- a-InGaZnO4 (cooling rate 3 K/ps), O atom (bonded to 1 In, 1 Ga and 2 Zn; 2.85 Å from the defect) at an O vacancy (charge +2; the missing O was bonded to 3 Ga; nearest metals Ga at 1.7 Å, Ga at 2.1 Å, Ga at 2.7 Å, Ga at 2.7 Å and In at 3.3 Å): r2SCAN meta-GGA (remark: not checked against measurements; a learned potential made the glass; includes a lasting rearrangement of the glass; without the cell's charged background, about 0.2 eV higher per unit of positive charge; with the core hole its sign may differ) O 1s binding energy shift without final-state effects, relative to the O average in the defect-free film 0.10 eV, O 1s BE shift (initial state only, same atom, defective minus pristine) -0.07 eV